First-principles data

## KMgP3O9 in P-6c2
DFT-r2SCAN results
remark: signs depend on the cell's orientation
Pockels coefficient (r22): 0.19 pm/V

## scandium gallium oxide (ScGaO3) in C2/c
DFT-r2SCAN results
rms displacement at 298 K (Sc, a): 0.076 Å
rms displacement at 298 K (Sc, b): 0.065 Å
rms displacement at 298 K (Sc, c): 0.061 Å
rms displacement at 298 K (Ga, a): 0.064 Å
rms displacement at 298 K (Ga, b): 0.069 Å
rms displacement at 298 K (Ga, c): 0.064 Å

## GeTaF7 in P21
r2SCAN and r2SCAN+rVV10 results
electronic permittivity: 2.78
ionic permittivity: 10.6
refractive index: 1.67
birefringence: 0.050
reflectance below the gap: 0.062
electronic polarisability: 10.4 Å³ per formula unit

## hexagonal LiZnSb
DFT-r2SCAN results
isochoric specific heat at 298 K: 0.366 J/(g K)